DFT results

PtMnZr₂ [No. 123] was studied in r2SCAN meta-GGA, where its DOS at the Fermi level equals 0.74 per eV per atom.
Within r2SCAN meta-GGA, Zr5TiZn3 [P63/mcm] is found to have a DOS at the Fermi level of 0.57 per eV per atom.
Zn₅Cu₂Sc [No. 71] was studied in r2SCAN meta-GGA, where its DOS at the Fermi level equals 0.35 per eV per atom.
Within r2SCAN meta-GGA, ordered ScIn₁.₅Ga₁.₅ [No. 47] is found to have a DOS at the Fermi level of 0.42 per eV per atom.
Within r2SCAN meta-GGA, SnRh₄Sc₅ [No. 123] is found to have a DOS at the Fermi level of 0.30 per eV per atom.
CuAg₂TeSe₄ [No. 82] was studied in r2SCAN+rVV10, where its DOS at the Fermi level equals 0.55 per eV per atom.
Sn₃AgCa₄ [No. 123] was studied in r2SCAN meta-GGA, where its DOS at the Fermi level equals 0.30 per eV per atom.
InPd₂Mg₃ [No. 123] was studied in r2SCAN meta-GGA, where its DOS at the Fermi level equals 0.33 per eV per atom.
Within r2SCAN meta-GGA, ZnAuLa₆ [No. 139] is found to have a DOS at the Fermi level of 0.81 per eV per atom.
Within r2SCAN+rVV10, PdNb₂Te₅ [No. 12] is found to have a DOS at the Fermi level of 0.34 per eV per atom.
Within r2SCAN meta-GGA, IrZr [No. 11] is found to have a DOS at the Fermi level of 0.54 per eV per atom.
Within r2SCAN meta-GGA, Zn₁₀LaCa [No. 47] is found to have a DOS at the Fermi level of 0.33 per eV per atom.
Au3In [P63/mmc] was studied in r2SCAN meta-GGA, where its DOS at the Fermi level equals 0.33 per eV per atom.
Ga₂Co₂La₂N [No. 12] was studied in r2SCAN meta-GGA, where its DOS at the Fermi level equals 0.34 per eV per atom.
AlMnCr₄ [No. 123] was studied in r2SCAN meta-GGA, where its DOS at the Fermi level equals 0.43 per eV per atom.
Al₅Sr₄Ge₆ [No. 36] was studied in r2SCAN meta-GGA, where its DOS at the Fermi level equals 0.26 per eV per atom.
Within r2SCAN meta-GGA, YFe6Sn6 [P6/mmm] is found to have a DOS at the Fermi level of 0.43 per eV per atom.
Within r2SCAN+rVV10, PaCuKSe₄ [No. 11] is found to have a DOS at the Fermi level of 0.12 per eV per atom.
Within r2SCAN meta-GGA, La₈Ge₅P [No. 82] is found to have a DOS at the Fermi level of 0.78 per eV per atom.
spinel CuCo2Se4 [Fd-3m] was studied in r2SCAN meta-GGA, where its DOS at the Fermi level equals 0.48 per eV per atom.
BiAg₂S₃ [No. 2] was studied in r2SCAN meta-GGA, where its DOS at the Fermi level equals 0.41 per eV per atom.
Within r2SCAN meta-GGA, WCrNiIr [Pmmm] is found to have a DOS at the Fermi level of 0.45 per eV per atom.
Within r2SCAN+rVV10, monoclinic Cr₃Te₄ is found to have a DOS at the Fermi level of 0.31 per eV per atom.
Within r2SCAN meta-GGA, CaNi12P6 [R-3m] is found to have a DOS at the Fermi level of 0.61 per eV per atom.